Simulation summary

r2SCAN gives ScNb2N3 in P-1, triclinic (spin-restricted) a formation energy per atom of -1.5 eV per atom.
r2SCAN predicts that Sc4AlN5 in P3m1, trigonal has a formation energy per atom of -2.0 eV per atom.
r2SCAN gives ScAlSiO5 in P21/c a formation energy per atom of -3.4 eV per atom.
r2SCAN gives CaTi3O6 in Ia-3, cubic a formation energy per atom of -3.2 eV per atom.
PBEsol predicts that Mn3Zn3C in Pbcm, orthorhombic has a formation energy per atom of 0.0 eV per atom.
r2SCAN predicts that ScW7 in P4/mmm, tetragonal has a formation energy per atom of 0.1 eV per atom.
r2SCAN+rVV10 predicts that Bi2ZrO5 in P-4, tetragonal has a formation energy per atom of -2.2 eV per atom.
r2SCAN+U+rVV10 predicts that MnRuO3(SO4) in P-1, triclinic has a formation energy per atom of -1.4 eV per atom.